DFT results

At the r2SCAN meta-GGA level, SrMgInSn2 [I-4m2] shows a plasma frequency of 4.34 eV, a rms Fermi velocity of 8.19 ×10⁵ m/s, a resistivity times mean free path of 23.1 ×10⁻¹⁶ Ω m², a lowest plasma frequency of 3.35 eV, a highest plasma frequency of 5.83 eV and a resistivity times mean free path along best axis of 13.9 ×10⁻¹⁶ Ω m².
At the r2SCAN+rVV10 level, Rb4PoS [R-3m] shows a distance to the next valence band of 0.00 eV.
According to r2SCAN meta-GGA, Mg$_{7}$In$_{4}$ [P$\bar{6}$m2] has a reflectance (450 nm) of 80 %, a reflectance (550 nm) of 78 %, a reflectance (633 nm) of 77 % and a reflectance (650 nm) of 76 %.
According to r2SCAN meta-GGA, VNiRuIr [Pmmm] has a states at the Fermi level of 0.52 per eV per atom.
At the r2SCAN meta-GGA level, BaH2 [P63/mmc] shows an elastic constant (C11) of 74.0 GPa, an elastic constant (C12) of 38.5 GPa, an elastic constant (C13) of 13.2 GPa, an elastic constant (C33) of 44.9 GPa and an elastic constant (C44) of 23.1 GPa.
According to r2SCAN meta-GGA, La$_{2}$Pd$_{4}$AgAl$_{3}$ [P$\bar{4}$m2] has a shear modulus of 18.6 GPa, a Young's modulus of 52.5 GPa, a Poisson ratio of 0.41, a density of 7.38 g/cm³, a hydrostatic bulk modulus of 100 GPa and a universal anisotropy index of 1.0.
According to r2SCAN+rVV10, Ba$_{6}$Bi$_{3}$P [P2$_{1}$/c] has an elastic constant (C44) of 11.1 GPa, an elastic constant (C55) of 6.8 GPa, an elastic constant (C66) of 13.0 GPa, an elastic constant (C15) of -0.5 GPa, an elastic constant (C25) of -1.8 GPa and an elastic constant (C35) of 1.8 GPa.
According to r2SCAN+rVV10, (H3O)2SiF6·2H2O [P21/c] has an energy of formation of -1.8 eV per atom.
According to r2SCAN meta-GGA, AgCuRuO$_{4}$ [Imma] has a volume of 12 Å³ per atom.
According to r2SCAN+rVV10, Ba$_{7}$BiS$_{5}$ [Cmcm] has a calculated band gap of 0.0 eV.
According to r2SCAN meta-GGA, RhIr$_{5}$Al$_{6}$ [Cmmm] has a colour CIELAB (L*) of 72, a colour CIELAB (a*) of 1, a colour CIELAB (b*) of 5 and a colour CIELAB (C*) of 5.
According to r2SCAN meta-GGA, Ca$_{3}$Mg$_{5}$Ag [P$\bar{6}$2m] (remark: metallic, and in good metals electrons carry most of the heat) has a bulk over shear modulus of 2.46, a longitudinal sound speed of 4.61 km/s, a transverse sound speed of 2.37 km/s, a mean sound speed of 2.65 km/s, a Debye temperature of 260 K and a minimum lattice thermal conductivity of 0.57 W/(m K).
At the r2SCAN meta-GGA level, SrLa2S2F4 [I4/mmm] shows a gap slope with pressure of -14.0 meV/GPa, a calculated gap slope with log volume of 1.28 eV, a calculated least direct gap slope with log volume of 1.28 eV and a hydrostatic bulk modulus of 91.6 GPa.
According to r2SCAN meta-GGA, Ag$_{2}$ScO$_{4}$ [C2/c] has an electrons per atom (filled shells, Ag 4d) of 9.3, a band centre from the valence band top (filled shells, Ag 4d) of -4.68 eV, an electrons per atom (filled shells, Sc 3d) of 1.1, a band centre from the valence band top (filled shells, Sc 3d) of -3.59 eV, an electrons per atom (filled shells, O 2p) of 4.9 and a band centre from the valence band top (filled shells, O 2p) of -3.47 eV.
At the HSE06 hybrid DFT level, RbNa3Li12Si4O16 [I4/m] shows a calculated band gap of 6.6 eV.
At the r2SCAN meta-GGA level, ScTiCu$_{4}$ [P4/mmm] shows a states at the Fermi level of 0.26 per eV per atom.
According to r2SCAN+U, UK3Br6 [P21/c, #14] has an other spins edge below the valence band top of 2.55 eV and an other spins edge above the conduction band bottom of 0.11 eV.
According to r2SCAN meta-GGA, Heusler Co$_{2}$HfSn [Fm$\bar{3}$m] has a mean Bader charge (Co) of -0.67 e, a mean Bader charge (Hf) of 1.47 e and a mean Bader charge (Sn) of -0.12 e.
According to r2SCAN meta-GGA, Ba$_{3}$Sr$_{6}$Ag [P2$_{1}$/m] has an electrons outside the atoms per formula unit of 0.11.
At the r2SCAN meta-GGA level, Pd$_{2}$Pt$_{8}$In [C2/m] shows a mean Bader charge (Pd) of 0.13 e, a mean Bader charge (Pt) of -0.18 e and a mean Bader charge (In) of 1.16 e.
According to r2SCAN meta-GGA, Y$_{2}$Pt$_{2}$Sn [P4/mbm] has a bulk modulus of 110 GPa.
At the r2SCAN meta-GGA level, ScV$_{6}$Sn$_{6}$ [P6/mmm] shows an interband ε2 (3 eV) of 13 and an interband ε2 (5 eV) of 15.
At the r2SCAN meta-GGA level, Mn6YSi6 [P6/mmm, #191] shows a plasma frequency of 2.05 eV, a rms Fermi velocity of 3.25 ×10⁵ m/s, a resistivity times mean free path of 39.3 ×10⁻¹⁶ Ω m², a lowest plasma frequency of 1.24 eV, a highest plasma frequency of 2.35 eV and a resistivity times mean free path along best axis of 30.2 ×10⁻¹⁶ Ω m².
According to r2SCAN meta-GGA, SrCu(SeO$_{4}$)$_{2}$ [P$\bar{1}$] has an electron density of states mass of 22 m_e, an effective density of conduction states at 300 K of 2.6e+21 per cm³, a distance to the next conduction band of its spin of 1.64 eV, a hole mass of 22 m_e, a hole density of states mass of 13 m_e and an effective density of valence states at 300 K of 1.1e+21 per cm³.